Computed values

crystal & functional & remark & segregation energy from its most stable site in bulk Ir (negative if bound) [eV] \\
\hline
grain boundary diffusion of Cu along the Σ5 (310)[001] symmetric tilt grain boundary in fcc Ir & DFT (r2SCAN) & this method missed its lab check & -0.25 \\